Computed values

## p(2×2)-reconstructed clean Si(100) with buckled dimers, one impact of a neutral 50 eV Ar atom, normally incident, aimed 1.79 Å from a top-layer Si atom and 0.84 Å from one 1.4 Å deep, substrate temperature 0 K, depths relative to the highest substrate atom, negative above it
r2SCAN molecular dynamics results
remark: one trajectory, not a mean
potential energy change at 27.3 fs: 15.59 eV
potential energy change at 74.9 fs: 26.58 eV
potential energy change at 207 fs: 30.22 eV
potential energy change at 279 fs: 27.42 eV
potential energy change at 357 fs: 22.43 eV
potential energy change at 399 fs: 21.59 eV